Simulation summary

MgZnSe2 (space group P3m1), P3m1 order with 12% unlike pairs | MACE-MPA-0+D3(BJ) (machine-learned potential) | cell volume per atom 24.4 Å³/atom